[r2SCAN+D3(BJ)] copper cadmium gallium sulfide (CuCdGaS₃) in Cm, P1 site ordering, fraction of unlike pairs = 57%: energy of formation = -0.75 eV/atom